Q: What does DFT (r2SCAN) give for CoTi3S6 (P-31c)?
A: The calculated band gap is 0.00 eV.
As measured, Co0.3333TiS2 (alloy) has a band gap of 0 eV (a metal, no gap).

Task: estimate the DFT (PBE) result for Rh2SF (P-6m2).
Answer: shear modulus 36 GPa and Young's modulus 97 GPa